GGA-PBEsol gives a silver substitutional on iridium in tetragonal Ir2ZnAl (P4/mmm) (1 in 16) a ΔE_sub of 0.90 eV.